Calculated properties

We ran DFT (r2SCAN) on a 2D sheet of WMoTe4 (under an in-plane biaxial strain of +0.8%) and found that its minimum optical phonon frequency ω_min at the Γ point (imaginary modes negative) is 73.03 cm-1.